We ran HSE06 on the (Al_Si–O_i) defect complex in c-silicon (charge 0, spin 1/2, about Cs symmetry, nucleus: Si with 4 Si at 2.35 to 2.36 Å, 5.74 Å from the atom with the most spin) (remark: this charge is never the stable one; probably depends on the cell's size; sensitive to the k-mesh; the isotropic part lacks core polarization) and found that its Si-29 contact hyperfine constant is -9.39 MHz and its anisotropic ²⁹Si hyperfine constant b (A∥ = a + 2b) is -2.48 MHz.

We ran r²SCAN on HSE06 geometries on the (Si_N–V_N) defect complex in β-silicon nitride (charge +1, spin 1/2, on the N site with 3 Si at a mean 1.73 Å and the N site with 3 Si at a mean 1.74 Å, about C1 symmetry, nucleus: Si with 3 N at 1.73 Å, with the most spin) (remark: the isotropic part lacks core polarization) and found that its Si-29 contact hyperfine constant is -450 MHz and its anisotropic ²⁹Si hyperfine constant b (A∥ = a + 2b) is -34.1 MHz.

We ran HSE06 on a F_C center in 4H-silicon carbide (4H polytype, charge 0, spin 1/2, on the quasi-cubic site of C, about Cs symmetry, nucleus: Si with 4 C at 1.89 to 1.90 Å, 2.65 Å from the atom with the most spin, mean of 2 alike) (remark: the isotropic part lacks core polarization) and found that its Si-29 contact hyperfine constant is -11.7 MHz and its anisotropic ²⁹Si hyperfine constant b (A∥ = a + 2b) is -1.67 MHz.

We ran DD-PBE0 on HSE06 geometries on a Si_Al center in wurtzite aluminum nitride [P6_3mc] (charge 0, spin 1/2, about Cs symmetry, nucleus: Si with 4 N at 1.80 to 1.89 Å, part of the defect and with the most spin) (remark: this charge is never the stable one; the isotropic part lacks core polarization) and found that its Si-29 contact hyperfine constant is -109 MHz and its anisotropic ²⁹Si hyperfine constant b (A∥ = a + 2b) is -20.9 MHz.

We ran r²SCAN on HSE06 geometries on the (O_i–O_i) defect complex in quartz (silicon dioxide) [P3_221] (charge +1, spin 1/2, about C2 symmetry, nucleus: Si with 4 O at 1.60 to 1.64 Å, 2.75 Å from the atom with the most spin, mean of 2 alike) (remark: the isotropic part lacks core polarization) and found that its Si-29 contact hyperfine constant is -0.58 MHz and its anisotropic ²⁹Si hyperfine constant b (A∥ = a + 2b) is -0.54 MHz.

When the (Al_Si–V_N) defect complex in disilicon dinitride oxide [Cmc2_1] (charge -1, spin 1/2, about C1 symmetry, nucleus: Si with 1 O at 1.65 Å and 2 N at 1.74 to 1.76 Å, with the most spin) is calculated with PBEsol on HSE06 geometries (remark: the isotropic part lacks core polarization), the Si-29 contact hyperfine constant is -667 MHz and the anisotropic ²⁹Si hyperfine constant b (A∥ = a + 2b) is -33.7 MHz.